First-principles data

Crystal & Symmetry & System & Functional & Remark & Result \\
\hline
Ti & P63/mmc & 1/3[2-1-10](0001) slip & RPBE on r2SCAN geometries & not checked against measurements; the true top may lie between two points & γ_usf, relaxed parallel as well as perpendicular to the slip plane 387 mJ/m² \\
the gas-phase reaction SiPh(OMe)3 → Si(OMe)3 + Ph & - & - & PBE0-D3(BJ) & - & Si-C bond length to the leaving ligand in the reactant 1.852 angstrom; total Wiberg-Mayer bond order to the leaving ligand 0.80; relaxed bond force constant k_relaxed for the bond that dissociates 316 N/m; q_Bader(leaving ligand) in the reactant -0.71 e; electronic dissociation energy to unrelaxed fragments 458 kJ mol⁻¹ \\